Simulation summary

r2SCAN+rVV10 run on a single Zn adatom on Al(110) finished: d_min(adatom–Al) at the lowest-energy adsorption site = 2.61 Å, adatom height at the lowest-energy site, relative to the outermost atom of the clean surface = 1.24 Å, Bader charge in the most favourable adsorption site = -0.81 e, unsigned Hirshfeld spin moment of the adatom in its ground-state adsorption site = 0.00 μB